First-principles data

We ran r2SCAN+rVV10 on a reorganized amorphous Al₂O₃ surface with fluorine after HF adsorption to a coverage of 7.2 nm⁻² (simulation cell with a 1.11 nm² cross-section parallel to the surface) (remark: a rebuilt layer, which a real surface needn't reach; from a provisional projection; one patch of a glass that a learned potential made) and found that its mean ICOHP per F-Al bond, added F with 1 Al neighbors is -6.88 eV and its mean F-Al bond order (ICOBI) for added F bonded to 1 Al is 0.53.
We ran r2SCAN+rVV10 on an AlN(101̄0) slab with 6.5 HF per nm² adsorbed on its originally bare surface (simulation cell with a 0.93 nm² cross-section parallel to the surface) (remark: from a provisional projection) and found that its mean ICOHP per F-Al bond, added F with 1 Al neighbors is -7.70 eV and its mean F-Al bond order (ICOBI) for added F bonded to 1 Al is 0.62.